First-principles data

## CoIn2Si2 [C2/m, #12]
r2SCAN results
bulk modulus B: 90 GPa

## FeIr [Pm-3m, #221]
r2SCAN results
bulk modulus B: 256 GPa

## Li13Ag3 [Pm-3m]
r2SCAN results
bulk modulus B: 22 GPa

## BeLiSb [P63mc, #186]
r2SCAN results
bulk modulus B: 58 GPa

## Sc2MoGe2 [P4/mbm], no spin
r2SCAN results
bulk modulus B: 126 GPa

## PdV2O6 [P42/mnm]
r2SCAN+U results
bulk modulus B: 249 GPa

## Gd3O6Y [R-3, #148]
r2SCAN results
bulk modulus B: 142 GPa

## BCu2InSe4 [I-4, #82]
r2SCAN+rVV10 results
bulk modulus B: 79 GPa